First-principles data

DFT-r2SCAN predicts that Cs4ClI3 [Cmmm] has a lattice constant a of 10.77 Å, a unit cell dimension b of 15.20 Å and a unit-cell edge length c of 5.369 Å.
optB88-vdW predicts that AsSe2 [C2/m] has a harmonic average of the effective mass of holes over crystal directions of 0.263 mₑ.
DFT-PBEsol predicts that Li2TlAsSeS3 [Cm] has a density of 4.364 g/cm³, a nearest-neighbor distance averaged over all atoms of 2.396 Å, a lattice constant a of 8.015 Å, a unit cell dimension b of 9.341 Å, a unit-cell edge length c of 6.164 Å and a β angle of the conventional unit cell of 129.4 deg.
r2SCAN+SOC predicts that Hg substituting for Al (3-fold site) in NiAl3 [Pnma] (1 in 24) has a near-Fermi-level density of states (DOS, window half-width ≈ 0.4 eV) of 0.282 states/eV per atom.